* BaLaInS4 (barium lanthanum indium sulfide) (space group P21/m): r2SCAN+rVV10 electron mass (at 6° from [10−1]) 0.51 m_e, electron mass (along b) 0.62 m_e, electron mass (at 7° from [101]) 0.69 m_e
* Fr2 P2 S6 (space group Immm): r2SCAN+rVV10 electron mass (along c) 0.93 m_e, electron mass (along a) 1.5 m_e, electron mass (along b) 5.4 m_e
* C4H10ClNO (space group P-1): r2SCAN+rVV10 electron mass (at 9° from [01−1]) 0.76 m_e, electron mass (at 18° from a) 1.4 m_e, electron mass (at 9° from [111]) 10 m_e
* Co1 Mn2 O24 P6 V3 (space group P1): r2SCAN+U electron mass (at 17° from c) 4.5 m_e, electron mass (at 17° from [1−10]) 6.0 m_e
* KGdHgTe3 (potassium gadolinium mercury telluride) (space group Cmcm): r2SCAN+rVV10 electron mass (along a) 0.19 m_e, electron mass (along c) 0.36 m_e, electron mass (along b) 0.43 m_e
* Li5MnCl8 (lithium manganese chloride) (space group Cmmm): r2SCAN+U electron mass (along a) 1.9 m_e
* C14H10CuN6O4 (space group Cc): r2SCAN+rVV10 electron mass (along c) 3.2 m_e
* LiBa3TcO6 (space group C2/c): DFT (r2SCAN) electron mass (at 5° from [10−1]) 3.1 m_e, electron mass (at 14° from [101]) 4.7 m_e, electron mass (along b) 10 m_e
* Rb2PtI2Br4 (space group I4/mmm): r2SCAN+rVV10 electron mass (in the ab plane) 0.52 m_e, electron mass (along c) 0.30 m_e
* Ag2CuHgCl6 (space group P1): r2SCAN+rVV10 electron mass (at 7° from [1−10]) 3.3 m_e, electron mass (at 7° from [110]) 21 m_e
* ordered Rb0.5K0.5AuS (space group Amm2): r2SCAN+rVV10 electron mass (along a) 0.25 m_e, electron mass (along c) 0.87 m_e, electron mass (along b) 0.96 m_e
* MnCm6Si2S14 (space group P3): DFT (r2SCAN) electron mass (in the ab plane) 2.3 m_e, electron mass (along c) 1.1 m_e
* K2 Sb2 Se6 U1 (space group C2/m): r2SCAN+rVV10 electron mass (at 4° from a) 15 m_e, electron mass (along b) 18 m_e
* Zn2PCl (space group I-42d): DFT (r2SCAN) electron mass (in the ab plane) 0.22 m_e, electron mass (along c) 0.24 m_e
* C16H24CdN8O8 (space group P-1): r2SCAN+rVV10 electron mass (at 9° from a) 2.9 m_e, electron mass (at 9° from the normal to the ac plane) 6.6 m_e, electron mass (at 6° from c) 16 m_e
* Rb2MgZnP2 (space group Ibam): r2SCAN+rVV10 electron mass (along a) 0.25 m_e, electron mass (along c) 0.27 m_e, electron mass (along b) 1.2 m_e
* O9 Sb2 Sr4 (space group P21/c): DFT (r2SCAN) electron mass (along b) 0.47 m_e, electron mass (at 7° from a) 0.82 m_e, electron mass (at 7° from the normal to the ab plane) 1.1 m_e
* Rb2SrPu2O7 (rubidium strontium plutonium oxide) (space group I4/mmm): DFT (r2SCAN) electron mass (in the ab plane) 5.1 m_e
* Ba1 K1 P1 Se4 (space group Pnma): r2SCAN+rVV10 electron mass (along b) 0.44 m_e, electron mass (along c) 0.73 m_e, electron mass (along a) 1.2 m_e
* Na1 S1 Te1 Y1 (space group R3m): r2SCAN+rVV10 electron mass (in the ab plane) 0.48 m_e, electron mass (along c) 0.71 m_e
* Br2 S2 V1 (space group P-1): r2SCAN+rVV10 electron mass (at 20° from [110]) 4.8 m_e, electron mass (along [1−11]) 9.0 m_e, electron mass (at 19° from [10−1]) 22 m_e
* C22H18Cl4O4 (space group C2/m): r2SCAN+rVV10 electron mass (along b) 0.31 m_e, electron mass (along a) 5.7 m_e
* C14H9F3N4O (space group P-1): r2SCAN+rVV10 electron mass (at 7° from b) 2.5 m_e, electron mass (at 8° from the normal to the bc plane) 22 m_e
* Mg(BC4N4)2·2H2O (space group I-42d): r2SCAN+rVV10 electron mass (in the ab plane) 4.8 m_e, electron mass (along c) 25 m_e
* Ge1 Mn1 O6 Rh1 (space group P42nm): r2SCAN+U electron mass (in the ab plane) 5.2 m_e, electron mass (along c) 7.7 m_e
* Cs3La2DyTe6 (cesium lanthanum dysprosium telluride) (space group C2/m): r2SCAN+rVV10 electron mass (along b) 0.49 m_e, electron mass (at 2° from a) 0.50 m_e, electron mass (at 2° from the normal to the ab plane) 0.63 m_e
* Na2TbAcSe4 (sodium terbium actinium selenide) (space group P2/m): r2SCAN+rVV10 electron mass (at 6° from c) 0.43 m_e, electron mass (along b) 0.52 m_e, electron mass (at 6° from the normal to the bc plane) 0.80 m_e
* CsPb3Br7 (cesium lead bromide) (space group C2/m): r2SCAN+rVV10 electron mass (at 2° from [101]) 0.25 m_e, electron mass (along b) 0.35 m_e, electron mass (at 16° from [10−1]) 5.7 m_e
* Cl6 O2 P1 Sb1 (space group P21/c): r2SCAN+rVV10 electron mass (along b) 1.1 m_e, electron mass (at 12° from c) 3.1 m_e, electron mass (at 12° from the normal to the bc plane) 6.2 m_e
* ordered Sn0.25Ge0.75Se (space group Pm): r2SCAN+rVV10 electron mass (at 9° from the normal to the ab plane) 0.29 m_e, electron mass (at 9° from a) 0.47 m_e, electron mass (along b) 0.99 m_e
* Ca2LaAgSe4 (calcium lanthanum silver selenide) (space group P2/m): r2SCAN+rVV10 electron mass (along [101]) 0.35 m_e, electron mass (along b) 0.37 m_e, electron mass (at 2° from [10−1]) 8.3 m_e
* copper germanium selenide (space group Cmc21): DFT (r2SCAN) electron mass (along c) 0.050 m_e, electron mass (along b) 0.090 m_e, electron mass (along a) 0.092 m_e